Formula	Case	Method	Remark	E(+3/+2) − EV in terms of the 4H-SiC valence band edge [eV]
a Si vacancy with added H near the interface of nitrided SiO2 on 4H-SiC(11-20)	2.2 Å into the 4H-SiC from interface 1	DFT (r2SCAN)	one site in one model; the passivant doesn't stay bonded at the defect; the defect moves or rebonds away from this site; includes a wider rearrangement of the stack; its rebonding leaves an atom further out short of a bond; its depth differs with its charge; the same calculation in HSE06 missed its lab check	0.32